First-principles data

- NbZrC2 (R-3m), As interstitial defect (As_{i}): DFT (r2SCAN) total magnetic moment of the cell with one extra As atom relative to the pristine cell 0.00 Bohr magnetons
- linnaeite (tricobalt tetrasulfide), As interstitial defect (As_{i}): DFT (r2SCAN) total magnetic moment of the cell with one extra As atom relative to the pristine cell 1.02 Bohr magnetons